First-principles data

PBEsol predicts that orthorhombic lanthanum(III) fluoride in Pmmn has an a of 4.028 angstrom, a lattice parameter b of 5.077 angstrom, a c-axis lattice parameter of 5.063 angstrom, a density of 6.284 g/cc and a mean nearest-neighbour distance of 2.443 angstrom. In the lab, LaF3 (P-3c1) shows a density of 6 g/cm³. PET-OMat-S (machine-learned potential) gives K2HfCu2S4 in C2/m (remark: without LO-TO splitting) a highest-frequency Γ mode without LO–TO splitting of 313 cm^-1. PBEsol predicts that monoclinic lanthanum pyrosilicate in P21 has a θD from elastic constants of 521.3 K. r2SCAN gives Y6CuAuAl4 in I4/mmm a density of 5.399 g/cc, a mean nearest-neighbour distance of 3.094 angstrom, an a of 4.947 angstrom, a c-axis lattice parameter of 22.67 angstrom and an avg. 1NN shell distance (Y site) of 3.267 angstrom. PBEsol predicts that cubic BiInHf6 in Pm-3 has a lowest zone-centre optic mode frequency (negative when imaginary) of 60.19 cm^-1. HISS predicts that tetragonal RuIr5Ta2Ge4 in I4/mmm (at the lattice parameters of Ta2Ir5RuSi4) has a computed band gap of 0.00 eV. PBEsol predicts that hexagonal NiTaGe in P-62m has a reflectance at 589 nm of 48.60 %, an optical constant n at 589 nm of 3.866, an optical constant n at 193 nm of 2.362 and an optical extinction coefficient at a wavelength of 193 nm of 2.164. rVV10 predicts that triclinic C10H12P2O4 in P-1 (P = 1 GPa) has an electron effective mass of 1.49 m0.